Q: What does r2SCAN give for In3Al2P4Sb in Imm2 (+1.6% uniaxial strain along [100])?
A: The energy difference ΔE with respect to the unstrained lattice is 1.944 meV/atom and the uniaxial stress σ (positive in tension) is 1.540 GPa.

Q: What does rVV10 give for HRhS2 in Pmn2_1, no. 31 ((010) biaxial strain, ε_∥ = +2%, ε_⊥ = 0)?
A: The energy difference ΔE with respect to the unstrained lattice is 7.217 meV/atom and the average of the two in-plane principal stresses (tension taken as positive) is 3.382 GPa.

Task: estimate the rVV10 result for CaGe3S4 in Pm, no. 6 (under biaxial strain of +2.4% in the (010) plane).
Answer: energy difference ΔE with respect to the unstrained lattice 6.134 meV/atom and average of the two in-plane principal stresses (tension taken as positive) 1.712 GPa

Task: estimate the PET-MAD-S 1.6 (machine-learned potential) result for ScIn2GaN4 in C2/m, no. 12 (under biaxial strain of +3% in the (010) plane).
Answer: energy difference ΔE with respect to the unstrained lattice 24.34 meV/atom and average of the two in-plane principal stresses (tension taken as positive) 10.76 GPa

Q: What does PET-OMAD-S (machine-learned potential) give for gray antimony (Sb) ((10-10) biaxial strain, ε_∥ = +3%, ε_⊥ = 0)?
A: The energy difference ΔE with respect to the unstrained lattice is 14.19 meV/atom and the average of the two in-plane principal stresses (tension taken as positive) is 2.320 GPa.

Q: What does r2SCAN give for SnSi5 in P3m1 (-1.5% biaxial strain in the (0001) plane)?
A: The energy difference ΔE with respect to the unstrained lattice is 6.303 meV/atom and the average of the two in-plane principal stresses (tension taken as positive) is -3.082 GPa.

Q: What does PBEsol give for CaCu2SiS4 in I-42m (+1.6% uniaxial strain along [100], other dimensions held)?
A: The energy difference ΔE with respect to the unstrained lattice is 1.711 meV/atom and the uniaxial stress σ (positive in tension) is 1.777 GPa.

Q: What does PBEsol give for stannite Cu2HgGeS4 (-2.25% strain applied along the [110] axis)?
A: The energy difference ΔE with respect to the unstrained lattice is 2.685 meV/atom and the uniaxial stress σ (positive in tension) is -1.951 GPa.

Q: What does r²SCAN+D3(BJ) give for W3MoS5Se3 in P3m1 (-0.8% uniaxial strain along [11-20])?
A: The energy difference ΔE with respect to the unstrained lattice is 0.842 meV/atom and the uniaxial stress σ (positive in tension) is -1.802 GPa.

Q: What does LDA give for MgCdZn2S4 in P-42m, no. 111 ((001) biaxial strain, ε_∥ = +2%, ε_⊥ = 0)?
A: The energy difference ΔE with respect to the unstrained lattice is 8.219 meV/atom and the average of the two in-plane principal stresses (tension taken as positive) is 3.068 GPa.

Q: What does PBEsol give for KNbO3 (potassium niobate) in P4mm, no. 99 (+2% strain applied along the [001] axis)?
A: The energy difference ΔE with respect to the unstrained lattice is 1.682 meV/atom and the uniaxial stress σ (positive in tension) is 1.885 GPa.

Task: estimate the r2SCAN result for Li2GeSe3 in Imm2, no. 44 (under biaxial strain of -1% in the (001) plane).
Answer: energy difference ΔE with respect to the unstrained lattice 0.741 meV/atom and average of the two in-plane principal stresses (tension taken as positive) -0.508 GPa

Q: What does PBEsol give for YAlN2 in P3m1, no. 156 (under biaxial strain of -1% in the (10-10) plane)?
A: The energy difference ΔE with respect to the unstrained lattice is 1.887 meV/atom and the average of the two in-plane principal stresses (tension taken as positive) is -2.078 GPa.

Task: estimate the HSE06 result for 4H-Ag in P63/mmc (-1% biaxial strain in the (0001) plane) (remark: doubtful).
Answer: energy difference ΔE with respect to the unstrained lattice 1.794 meV/atom

Q: What does MS2 give for zinc blende cadmium telluride (-0.8% strain applied along the [110] axis)?
A: The energy difference ΔE with respect to the unstrained lattice is -0.108 meV/atom and the uniaxial stress σ (positive in tension) is -0.322 GPa.

Q: What does r2SCAN give for w-aluminum nitride ((11-20) biaxial strain, ε_∥ = -2.4%, ε_⊥ = 0)?
A: The energy difference ΔE with respect to the unstrained lattice is 20.15 meV/atom and the average of the two in-plane principal stresses (tension taken as positive) is -13.07 GPa.

Q: What does PET-OMAD-S (machine-learned potential) give for BeHg3S4 in I-42m, no. 121 (under biaxial strain of -0.5% in the (001) plane)?
A: The energy difference ΔE with respect to the unstrained lattice is 0.224 meV/atom and the average of the two in-plane principal stresses (tension taken as positive) is -0.333 GPa.

Task: estimate the PET-OMAD-S (machine-learned potential) result for Ga3B2P3Sb2 in R3m (+1% biaxial strain in the (0001) plane).
Answer: energy difference ΔE with respect to the unstrained lattice 1.882 meV/atom and average of the two in-plane principal stresses (tension taken as positive) 1.563 GPa

Task: estimate the SevenNet-0 (machine-learned potential) result for Cr2AlB in P6_3/mmc, no. 194 (+1.6% strain applied along the [11-20] axis).
Answer: energy difference ΔE with respect to the unstrained lattice 0.985 meV/atom and uniaxial stress σ (positive in tension) 1.762 GPa

Q: What does PBEsol+D3(BJ) give for wurtzite gallium phosphide (under biaxial strain of +3.6% in the (10-10) plane)?
A: The energy difference ΔE with respect to the unstrained lattice is 28.51 meV/atom and the average of the two in-plane principal stresses (tension taken as positive) is 6.057 GPa.

Q: What does SevenNet-0 (machine-learned potential) give for BaSnF6 (barium hexafluorostannate) in R-3m, no. 166 (uniaxially strained by +2% along [11-20], zero transverse strain)?
A: The energy difference ΔE with respect to the unstrained lattice is 1.282 meV/atom and the uniaxial stress σ (positive in tension) is 1.215 GPa.

Q: What does PBEsol give for Sr2HfPtO6 in C2/m, no. 12 (under biaxial strain of -1.5% in the (001) plane)?
A: The energy difference ΔE with respect to the unstrained lattice is 4.387 meV/atom and the average of the two in-plane principal stresses (tension taken as positive) is -3.693 GPa.

Q: What does r2SCAN give for Cd3HgSTe3 in P3m1, no. 156 (-1% strain applied along the [11-20] axis)?
A: The energy difference ΔE with respect to the unstrained lattice is 0.406 meV/atom and the uniaxial stress σ (positive in tension) is -0.400 GPa.

Task: estimate the PBEsol result for CuAlSnSe4 in I-4, no. 82 (under biaxial strain of -1% in the (001) plane).
Answer: energy difference ΔE with respect to the unstrained lattice 0.843 meV/atom and average of the two in-plane principal stresses (tension taken as positive) -0.571 GPa